DFT results

orthorhombic Cu(NO3)2 [Cmc21]
functional: r²SCAN+U+rVV10
largest atomic moment: 0.70 μB
magnetisation: 0.00 T
lead of parallel spins over the best other order: -13 meV per magnetic atom

Mo6Ni3GaN2 [R32]
functional: DFT-r2SCAN
bulk modulus: 282 GPa

Ca3VO4 [Cmmm]
functional: r²SCAN+U
net magnetic moment: 0.00 μB per atom

Ta5Sn2C4 [P-3m1]
functional: DFT-r2SCAN
shear modulus: 46 GPa
Young's modulus: 118 GPa